First-principles data

We ran rev-vdW-DF2 on CH<sub>3</sub>C(CH)NC/Ni(111) and found that its shortest C-Ni distance (adsorbate C, surface Ni) is 1.82 Å, its shortest H-Ni distance (adsorbate H, surface Ni) is 1.80 Å, its longest carbon-nitrogen bond length in the adsorbate is 1.36 Å, its longest C-C bond length in the adsorbate is 1.49 Å and its longest carbon-hydrogen bond length in the adsorbate is 1.15 Å.
When CHCC on Al/Ni-terminated NiAl(110) is calculated with rev-vdW-DF2, the shortest C-Ni distance (adsorbate C, surface Ni) is 1.88 Å, the shortest C-Al distance (adsorbate C, surface Al) is 2.02 Å, the longest C-C bond length in the adsorbate is 1.38 Å and the C-H bond length of the adsorbed species is 1.09 Å.